DFT results

## Cs2PbBrCl2I (#44)
DFT-r2SCAN results
remark: doubtful: the cell and its end members may not have kept one structure
energy of mixing from Cs2PbBr3I and Cs2PbCl3I in the I4mm structure: 9.268 meV/atom